Q: What does PBEsol give for HfO2: monoclinic HfO2 with 1 O and 2 Ta added, and 2 Hf removed, in charge state +1, structure 8c9865?
A: The E − E_initial is 0.00 eV.